Computed values

Calculations on LaPtIn3 (I4mm) (+2% biaxial strain in the (001) plane) with optB88-vdW yield a volume of 25.7 Å³ per atom.